First-principles data

crystal	space group	method	formation energy per atom [eV per atom]	measured
cubic Al3 Ga1 Sb4	P-43m, #215	r2SCAN+rVV10	-0.23	-
Ca6ZrSe8	Fm-3m	r2SCAN+rVV10	-2.17	-
trigonal Al1 Na1 P1	P-3m1, #164	r2SCAN meta-GGA	-0.47	-
AuInSe2	I-42m	r2SCAN meta-GGA	-0.47	-
wurtzite-derived Mg2SbN3	Cmc21	r2SCAN meta-GGA	-0.53	-
Ag2In2GeS6	Cc	r2SCAN meta-GGA	-0.53	-
cubic C1 Co3 Ta3	Fd-3m, #227	r2SCAN meta-GGA	-0.30	-
tetragonal As1 Cu1 Mg1	P4/nmm, #129	r2SCAN meta-GGA	-0.43	-
monoclinic B1 Cu2 Fe1 O5	P2<sub>1</sub>/c, #14	HSE06 hybrid DFT	-1.50	-
α-Sr<sub>2</sub>VO<sub>4</sub>	-	r2SCAN meta-GGA	-3.04	-
orthorhombic Ca3 P4 Pd4	Pmmm, #47	r2SCAN meta-GGA	-1.06	-
orthorhombic Cs<sub>2</sub>RuO<sub>4</sub> (caesium ruthenate)	Pnma, #62	r2SCAN meta-GGA	-1.50	-
tetragonal Ba1 Be2 P2	I4/mmm, #139	LAK	-0.79	-
TlInS2-III	P63/mmc	r2SCAN meta-GGA	-0.70	-
trigonal Ga5 O14 Sc3 Ta1	P321, #150	r2SCAN meta-GGA	-2.60	-
orthorhombic Ga1 N1 Ti3	Cmcm, #63	r2SCAN meta-GGA	-1.18	-
chalcopyrite silver gallium diselenide	-	r2SCAN meta-GGA	-0.54	formation enthalpy = -239.4 kJ/mol (298 K, EMF)
tetragonal N2 Sr1 Ti1	P4/nmm, #129	r2SCAN meta-GGA	-1.61	-
(S8)3(AsI3)	R3m	r2SCAN+rVV10	-0.03	-
trigonal In1 Ru3 V2	P-3m1, #164	r2SCAN meta-GGA	-0.23	-
orthorhombic Ga1 O6 Y3	Cmc2<sub>1</sub>, #36	r2SCAN meta-GGA	-3.45	-
hexagonal Al1 Au1 Ti1	P6<sub>3</sub>/mmc, #194	r2SCAN meta-GGA	-0.56	-
orthorhombic Sb1 Se1 Zr1	Immm, #71	r2SCAN+rVV10	-1.10	-
tetragonal Ba1 Pt3 Si1	P4mm, #99	r2SCAN meta-GGA	-0.90	-
monoclinic Sc4 Se1 Te5	C2/m, #12	r2SCAN meta-GGA	-1.48	-
tetragonal Al1 Cu3 S4	I-42m, #121	r2SCAN meta-GGA	-0.63	-
orthorhombic Co3 Cu1 Dy3	Cmcm, #63	r2SCAN meta-GGA	-0.16	-
MnAu2	I4/mmm	r2SCAN meta-GGA	-0.30	-
tetragonal Co1 Hf2	I4/mcm, #140	r2SCAN meta-GGA	-0.21	-
HfMn3	P3m1	r2SCAN meta-GGA	-0.11	-
tetragonal Fe4 Ge1 P3 Sr2	P4mm, #99	r2SCAN meta-GGA	-0.62	-
monoclinic Ir1 O4 Sr1	C2/c, #15	r2SCAN meta-GGA	-1.61	-